{"formula": "α-Al2O3", "sg": "R-3c", "case": "Y on Al's site next to Zn on Al's site, charge +1, spin 1, about C1 symmetry, nucleus: Al with 6 O at 1.83 to 2.01 Å, 1.89 Å from the atom with the most spin", "xc": "DD-PBE0 on HSE06 geometries", "²⁷Al quadrupolar coupling constant [MHz]": -2.96, "site spin magnetisation (Voronoi-cell integration) [electrons]": -0.009}
{"formula": "zinc-blende AlAs", "sg": "F-43m", "case": "Si on Al's site next to Si on Al's site, charge 0, Cs symmetry, atom: the defect's Si with the longer distance to its nearest As, with 3 As and 3 Al as neighbours", "xc": "r2SCAN", "remark": "the defect has a further local mode, which wasn't calculated", "on-site force constant along the stiffest axis (all other atoms fixed) [eV/Å²]": 11.0, "on-site force constant along the intermediate principal axis (all other atoms fixed) [eV/Å²]": 11.0, "on-site force constant along the softest direction (all other atoms fixed) [eV/Å²]": 5.15}
{"formula": "cubic BAs", "sg": "F-43m", "case": "Bi_B, ground-state configuration in each charge state", "xc": "DD-r2SCAN", "remark": "not checked against measurements", "lowest eigenvalue of the elastic dipole tensor in charge state 0 (positive for lattice expansion) [eV]": 23.4, "intermediate eigenvalue of the elastic dipole tensor in charge state 0 (positive for lattice expansion) [eV]": 23.4, "largest principal value of the elastic dipole tensor in charge state 0 (positive for lattice expansion) [eV]": 30.6}
{"formula": "reaction Ru(cymene)(tmm)* → Ru(cyclo[C(C(CH3)2)CHCHC(CH3)CHCH])(tmm)* + H* on Ru(0001) precovered with 7.5 NH per nm²", "case": "1.59 nm² cell, cymene: p-cymene, tmm: trimethylenemethane", "xc": "rev-vdW-DF2", "remark": "the layer has a lower arrangement that the search missed", "carbon-hydrogen distance in the activated complex (bond being broken) [Å]": 1.46, "transition-state imaginary-mode wavenumber with immobile slab atoms, sign dropped [1/cm]": 894, "Bader charge on the adsorbate in the transition state (net) [e]": -0.27, "zero-point vibrational energy correction to the forward reaction barrier [eV]": -0.22}